Simulation summary

1. BaAgF₅ (P1̄): AM05 (remark: doubtful: it includes the strain energy of another functional's geometry) formation energy -2.30 eV per atom